Simulation summary

Formula; Case; Functional; Remark; Thermochemical threshold at 0 K [eV]
the gas-phase dissociative ionization e⁻ + Mn(OAc) → Mn⁺ + OAc + 2 e⁻; -; PBE0-D3(BJ)//ωB97X-D3(BJ); not checked against measurements; 10.89
the gas-phase dissociative electron attachment e⁻ + GeMe2(CF3) → GeMe(CF3)⁻ + CH3; -; B2GP-PLYP-D3(BJ)//ωB97X-D3(BJ); not checked against measurements; 0.67
the gas-phase ion-pair formation e⁻ + IrCp(C2H4) → IrCp⁻ + C2H4⁺ + e⁻; -; ωB97M-V//ωB97X-D3(BJ); not checked against measurements; 11.99
formation of the La(SiH3)Cl⁺/Cl⁻ ion pair in electron collisions with free La(SiH3)Cl2 molecules; -; B2GP-PLYP-D3(BJ)//ωB97X-D3(BJ); not checked against measurements; 7.48
reaction C2F5Cl(g) + e⁻ → CF3CFCl⁻(g) + F(g); parent molecule: chloropentafluoroethane; r2SCAN-D4//ωB97X-D3(BJ); not checked against measurements; 2.97
the gas-phase dissociative electron attachment e⁻ + As(OEt)2 → As(OEt)⁻ + OEt; -; B2GP-PLYP-D3(BJ)//ωB97X-D3(BJ); "not checked against measurements; a structure keeps a stray imaginary mode"; 2.23
the gas-phase dissociative electron attachment e⁻ + ZrF4(NHMe2) → ZrF3(NHMe2) + F⁻; -; B2GP-PLYP-D3(BJ)//ωB97X-D3(BJ); not checked against measurements; 3.43
the gas-phase dissociative ionization e⁻ + TiCl3(OSiH3) → TiCl3⁺ + SiH3O + 2 e⁻; -; r2SCAN-D4//ωB97X-D3(BJ); not checked against measurements; 13.50
gas-phase ion-pair formation e⁻ + Ga(SMe)3 → Ga(SMe)2⁺ + SMe⁻ + e⁻; -; r2SCAN-D4//ωB97X-D3(BJ); not checked against measurements; 8.31
gas-phase dissociative ionization e⁻ + VO(OMe)3 → VO(OMe)2 + OCH3⁺ (rearranged) + 2 e⁻; -; r2SCAN-D4//ωB97X-D3(BJ); not checked against measurements; 11.25
the gas-phase ion-pair formation e⁻ + HfCpF → HfF⁺ + Cp⁻ + e⁻; -; PBE0-D3(BJ)//ωB97X-D3(BJ); not checked against measurements; 9.73
process IrF3(g) + e⁻ → IrF2(g) + F⁺(g) + 2e⁻; -; r2SCAN-D4//ωB97X-D3(BJ); not checked against measurements; 21.16
reaction WO2I(g) + e⁻ → WO2(g) + I⁻(g); -; B2GP-PLYP-D3(BJ)//ωB97X-D3(BJ); not checked against measurements; 0.71
formation of the IrF2(NH2)⁺/F⁻ ion pair in electron collisions with free IrF3(NH2) molecules; -; CCSD(T)//ωB97X-D3(BJ); not checked against measurements; 9.16
the gas-phase ion-pair formation e⁻ + SnH3Ph → SnH3⁻ + Ph⁺ + e⁻; -; B2GP-PLYP-D3(BJ)//ωB97X-D3(BJ); not checked against measurements; 9.74
gas-phase dissociative ionization e⁻ + BMe2(SMe) → BMe(SMe) + CH3⁺ + 2 e⁻; -; CCSD(T)//ωB97X-D3(BJ); not checked against measurements; 14.11
the gas-phase dissociative electron attachment e⁻ + WO2(OH) → WO2⁻ + OH; -; ωB97M-V//ωB97X-D3(BJ); not checked against measurements; 3.14
gas-phase dissociative ionization e⁻ + ScH(OMe)2 → Sc(OMe)2 + H⁺ + 2 e⁻; -; r2SCAN-D4//ωB97X-D3(BJ); not checked against measurements; 16.56
gas-phase dissociative electron attachment e⁻ + ZnMe(SiMe3) → ZnMe + SiMe3⁻; -; B2GP-PLYP-D3(BJ)//ωB97X-D3(BJ); not checked against measurements; 2.09
electron-impact ion-pair formation from gas-phase AlCl2(NCO) yielding AlCl2⁺ and NCO⁻; -; B2GP-PLYP-D3(BJ)//ωB97X-D3(BJ); not checked against measurements; 9.48
gas-phase dissociative electron attachment e⁻ + AlCl3(py) → AlCl2(py)⁻ (as loosely held pieces) + Cl; py: pyridine; PBE0-D3(BJ)//ωB97X-D3(BJ); "not checked against measurements; a ground state's spin is unsure"; 3.96
gas-phase dissociative ionization e⁻ + SiMe3(NCO) → SiMe3 + NCO⁺ + 2 e⁻; -; ωB97M-V//ωB97X-D3(BJ); not checked against measurements; 17.09
Ir(CO)⁺ + C2H4 + 2e⁻ channel in electron ionization of gas-phase Ir(C2H4)(CO); -; PBE0-D3(BJ)//ωB97X-D3(BJ); not checked against measurements; 10.32
the gas-phase dissociative electron attachment e⁻ + CH3CF=CH2 → CH3CFCH⁻ (as loosely held pieces) + H; parent molecule: 2-fluoropropene; ωB97M-V//ωB97X-D3(BJ); not checked against measurements; 2.91
the gas-phase ion-pair formation e⁻ + ZnH(SMe) → ZnH⁺ + SMe⁻ + e⁻; -; r2SCAN-D4//ωB97X-D3(BJ); not checked against measurements; 9.67
process CCl3I(g) + e⁻ → CCl3(g) + I⁺(g) + 2e⁻; -; ωB97M-V//ωB97X-D3(BJ); -; 11.88
gas-phase dissociative ionization e⁻ + GeHEt2 → GeHEt⁺ + C2H5 + 2 e⁻; -; PBE0-D3(BJ)//ωB97X-D3(BJ); not checked against measurements; 10.06
ionizing electron–W(CO)(PH3) collision producing W(CO) + PH3⁺ + 2e in the gas phase; -; PBE0-D3(BJ)//ωB97X-D3(BJ); "not checked against measurements; a ground state's spin is unsure"; 11.19
process TaF2Cl2(g) + e⁻ → TaFCl2(g) + F⁺(g) + 2e⁻; -; CCSD(T)//ωB97X-D3(BJ); "not checked against measurements; a ground state's spin is unsure"; 23.10
gas-phase dissociative ionization e⁻ + AlMe(vinyl) → Al(vinyl) + CH3⁺ + 2 e⁻; -; B2GP-PLYP-D3(BJ)//ωB97X-D3(BJ); not checked against measurements; 11.62
process GeClBr(g) + e⁻ → GeCl(g) + Br⁺(g) + 2e⁻; -; ωB97M-V//ωB97X-D3(BJ); not checked against measurements; 15.09
the gas-phase dissociative electron attachment e⁻ + H2NO → NH2⁻ + O; -; ωB97M-V//ωB97X-D3(BJ); not checked against measurements; 3.25